Simulation summary

Calculations on the gas-phase ligand exchange Cu(acac)2 + Si2H6 → CuH(acac) + CH3C(O)CHC(CH3)OSiH2SiH3 (acac: acetylacetonate) with ωB97M-V//ωB97X-D3(BJ) (remark: not checked against measurements) yield a ΔH of reaction at 298 K of 109.7 kJ/mol, a free enthalpy of reaction Δ_rG at 100 °C and 1 bar of 95.8 kJ/mol, a free enthalpy of reaction Δ_rG at 200 °C and 1 bar of 91.8 kJ/mol, a free enthalpy of reaction Δ_rG at 300 °C and 1 bar of 87.7 kJ/mol and a free enthalpy of reaction Δ_rG at 400 °C and 1 bar of 83.6 kJ/mol.
With ωB97M-V/SMD//B3LYP-D4, we obtain for the intermediate in the aqueous cleavage of the Si-Si bond of SiH2-SiH2 in the ring SiH2(SiH2)4 (a cluster model of amorphous silicon) by water (3 further explicit waters, in pure water, direct path with no adduct; at this point: with the bond broken and a new group on the center) an IAO partial charge of the central Si of 0.85 e, a leaving Si atom charge (IAO) of -0.30 e and a Si-O Wiberg bond order (new bond) of 0.72.